Formula & Space group & Case & Theory & Remark & Isotropic ⁷⁵As hyperfine coupling a [MHz] & Axial ⁷⁵As hyperfine coupling b (A∥ = a + 2b) [MHz] \\
\hline
ZB gallium arsenide & - & complex of a N dopant on an As site and a Sn dopant on a Ga site, charge 0, spin 1/2, about C3v symmetry, nucleus: As with 3 Ga at 2.45 to 2.46 Å and 1 Sn at 2.67 Å, 4.31 Å from the atom with the most spin, mean of 3 alike & DD-PBE0 on HSE06 geometries & a mean over unlike nuclei or directions; the isotropic part lacks core polarization & 119 & 24.0 \\
4H-SiC & P63mc & As on Si's site next to Cl on C's site, 4H polytype, charge -1, spin 1/2, on the hexagonal site of C and the hexagonal site of Si, about C1 symmetry, nucleus: As with 3 C at 1.91 Å and 3 Si at 2.52 to 2.53 Å, part of the defect, 4.18 Å from the atom with the most spin & HSE06 & the isotropic part lacks core polarization; in a test radical the isotropic part was over 25% off the all-electron value & -1.02 & -0.03 \\
wurtzite GaN & P63mc & As on N's site next to Fe on Ga's site, charge +2, spin 5/2, about Cs symmetry, nucleus: As with 1 Fe at 2.32 Å and 3 Ga at 2.35 to 2.42 Å, part of the defect, 2.32 Å from the atom with the most spin & r2SCAN on HSE06 geometries & a state with opposed spins is lower; not HSE06's ground state; not a gapped ground state in this method; the isotropic part lacks core polarization; in a test radical the isotropic part was over 25% off the all-electron value & 9.32 & 31.2 \\